{"compound": "Au5Mn2", "space_group": "C2/m", "method": "r²SCAN", "stiffness coefficient c11 [GPa]": 174, "stiffness coefficient c12 [GPa]": 126, "stiffness coefficient c13 [GPa]": 108, "stiffness coefficient c22 [GPa]": 166, "stiffness coefficient c23 [GPa]": 125, "stiffness coefficient c33 [GPa]": 178}
{"compound": "NiSiAsP2", "space_group": "Cm", "method": "r²SCAN", "stiffness coefficient c46 [GPa]": 8.8}
{"compound": "RuErSi", "space_group": "Pnma", "method": "r²SCAN", "stiffness coefficient c11 [GPa]": 241, "stiffness coefficient c12 [GPa]": 97.4, "stiffness coefficient c13 [GPa]": 97.0, "stiffness coefficient c22 [GPa]": 220, "stiffness coefficient c23 [GPa]": 138, "stiffness coefficient c33 [GPa]": 195}
{"compound": "Ni6CoCr", "space_group": "Amm2", "method": "r²SCAN", "stiffness coefficient c44 [GPa]": 152, "stiffness coefficient c55 [GPa]": 149, "stiffness coefficient c66 [GPa]": 144}
{"compound": "Al3Ir2NiZr2Hf", "space_group": "Amm2", "method": "r²SCAN", "stiffness coefficient c44 [GPa]": 80.7, "stiffness coefficient c55 [GPa]": 105, "stiffness coefficient c66 [GPa]": 110}
{"compound": "Bi6ZnO15P2", "space_group": "C2", "method": "r²SCAN", "stiffness coefficient c11 [GPa]": 108, "stiffness coefficient c12 [GPa]": 27.2, "stiffness coefficient c13 [GPa]": 35.4, "stiffness coefficient c22 [GPa]": 119, "stiffness coefficient c23 [GPa]": 31.5, "stiffness coefficient c33 [GPa]": 105}
{"compound": "SnPdBaSb", "space_group": "Cmcm", "method": "r2SCAN+rVV10", "stiffness coefficient c11 [GPa]": 84.3, "stiffness coefficient c12 [GPa]": 42.0, "stiffness coefficient c13 [GPa]": 34.9, "stiffness coefficient c22 [GPa]": 103, "stiffness coefficient c23 [GPa]": 54.0, "stiffness coefficient c33 [GPa]": 109}
{"compound": "Sc6SiAs2S3", "space_group": "C2/m", "method": "r²SCAN", "stiffness coefficient c44 [GPa]": 85.4, "stiffness coefficient c55 [GPa]": 56.6, "stiffness coefficient c66 [GPa]": 55.4, "stiffness coefficient c15 [GPa]": 13.6, "stiffness coefficient c25 [GPa]": -7.0, "stiffness coefficient c35 [GPa]": -6.2}
{"compound": "ScAgSrS3", "space_group": "P21/m", "method": "r²SCAN", "stiffness coefficient c44 [GPa]": 33.4, "stiffness coefficient c55 [GPa]": 26.3, "stiffness coefficient c66 [GPa]": 42.8, "stiffness coefficient c15 [GPa]": -12.8, "stiffness coefficient c25 [GPa]": 3.7, "stiffness coefficient c35 [GPa]": 4.7}
{"compound": "Sn2AgPtSr2", "space_group": "Pmc21", "method": "r²SCAN", "stiffness coefficient c11 [GPa]": 117, "stiffness coefficient c12 [GPa]": 54.6, "stiffness coefficient c13 [GPa]": 29.7, "stiffness coefficient c22 [GPa]": 93.5, "stiffness coefficient c23 [GPa]": 40.0, "stiffness coefficient c33 [GPa]": 95.2}
{"compound": "C22H30FeO4", "space_group": "P-1", "method": "r2SCAN+rVV10", "stiffness coefficient c44 [GPa]": 7.6, "stiffness coefficient c55 [GPa]": 5.3, "stiffness coefficient c66 [GPa]": 8.2, "stiffness coefficient c14 [GPa]": -1.5, "stiffness coefficient c15 [GPa]": -0.3, "stiffness coefficient c16 [GPa]": 0.5}
{"compound": "AgBi2IrO6", "space_group": "R3", "method": "r²SCAN", "stiffness coefficient c11 [GPa]": 159, "stiffness coefficient c12 [GPa]": 124, "stiffness coefficient c13 [GPa]": 76.8, "stiffness coefficient c33 [GPa]": 71.6, "stiffness coefficient c44 [GPa]": 29.9, "stiffness coefficient c14 [GPa]": -6.4}